r2SCAN+rVV10 gives Sc2MnAlBi [P1] a density of 5.69 g/cm³, an energy above competing phases of 154 meV/atom, a cohesive energy of 4.07 eV/atom and a states at Fermi level of 0.54 per eV per atom. r²SCAN predicts that Mn$_{2}$NbW [Fm-3m] has a magnetic moment of 0.00 μB/atom. r²SCAN gives Sc3Rh3SiS2 [P-62m] a formation energy of -1.32 eV/atom. r2SCAN+U gives BeMn$_{3}$O$_{4}$ [P-43m] a volume of 11.2 Å³/atom. r2SCAN+U gives MoNiO$_{6}$Ti [Pbcn] (remark: the magnetic order is undecided) a magnetic moment of 0.00 μB/atom. r2SCAN+rVV10 predicts that AsInTeZn [R3m] has a density of 5.64 g/cm³, an energy above competing phases of 10 meV/atom and a cohesive energy of 2.91 eV/atom. r²SCAN gives Mn$_{2}$Si$_{2}$Sm [I4/mmm] (remark: 4f levels left out) a calculated band gap of 0.00 eV. r2SCAN+U gives Mg$_{7}$MnO$_{10}$V$_{2}$ [C2/m] a shear modulus of 120 GPa and a Young's modulus of 290 GPa.